[hybrid DFT (HSE06)] MgPd7Sb2As2 [C2/m], (100) surface, 8.1 Å film (remark: doubtful: it includes the strain energy of another functional's geometry): surface energy γ = 0.80 J/m2
[TM] tetragonal HfZrBi [I4mm], (110) face, 10.6 Å slab (remark: doubtful: it includes the strain energy of another functional's geometry): surface energy γ = 1.51 J/m2
[AM05] tetragonal HgZn2SSe2 [I-4m2], (100) face, 8.0 Å slab: surface energy γ = 0.33 J/m2
[DFT (LDA)] K2NiF4-type Sr2RuO4, (001) face, 12.7 Å slab: surface energy γ = 0.89 J/m2
[hybrid DFT (HSE06)] CuZnTe2 [P3m1], (11-20) surface, 4.1 Å film (remark: doubtful: it includes the strain energy of another functional's geometry): surface energy γ = 0.25 J/m2
[vdW-DF3-opt2] tetragonal Sc2AgGa2 [P4/mbm], (100) face, 13.4 Å slab (remark: doubtful: it includes the strain energy of another functional's geometry): surface energy γ = 1.65 J/m2
[r2SCAN+SOC] hexagonal Y3PdAl5 [P-62m], (10-10) face, 12.1 Å slab: surface energy γ = 1.50 J/m2
[r2SCAN+D4+SOC] AlB2-type UB2, (10-11) face, 11.0 Å slab: surface energy γ = 2.97 J/m2